We ran DFT-HSE06 on an O vacancy near the interface of orthorhombic HfO2(100) on amorphous SiO2 (1.9 Å into the amorphous SiO2 from interface 1, at a site bonded to 2 Si) (remark: one site in one model; shallow levels aren't counted; the defect moves or rebonds away from this site) and found that its favoured charge state with the Fermi level at the valence band edge of orthorhombic HfO₂ is 2 e and its preferred charge state with EF at the bottom of the conduction band of orthorhombic HfO₂ is 0.00 e.
We ran TASK on an O vacancy near the interface of orthorhombic HfO₂(100) on amorphous Al₂O₃ (0.8 Å from interface 1 on the o-HfO₂ side, site with 1 Al and 2 Hf neighbours) (remark: one site in one model; shallow levels aren't counted; a charge that is stable in HSE06 wasn't tried in r2SCAN) and found that its favoured charge state with the Fermi level at the valence band edge of orthorhombic HfO₂ is 2 e and its preferred charge state with EF at the bottom of the conduction band of orthorhombic HfO₂ is -2 e.